Formula	Symmetry	Method	Real part of the dielectric constant at a wavelength of 633 nm	ε2 at 633 nm
Au3Y2Si2	C2/m, monoclinic	r2SCAN	6.2	23
Ta3H2	C2/m, monoclinic	r2SCAN	3.5	22
Ir2RhNi2	P-3m1, trigonal	r2SCAN	-23	30
LaNi3In6	Pmmn	r2SCAN	-0.17	20
Ag4LaCaSi4	P4/mmm, tetragonal	r2SCAN	0.53	15
Ti2La3N6	I4/mmm, tetragonal	r2SCAN	11	5.3
Cs2ScU3O12	R-3m	r2SCAN	4.0	0.79
Al2CuTa3C	Fd-3m, cubic	r2SCAN	-0.73	17
InAu6Pt	Amm2, orthorhombic	r2SCAN	-13	13
Ni9Ta2Mg	P4/mmm, tetragonal	r2SCAN	5.8	39
AgNa3Ge	Cmcm, orthorhombic	r2SCAN	-3.1	21
RhRuPuLi	F-43m, cubic	r2SCAN	15	31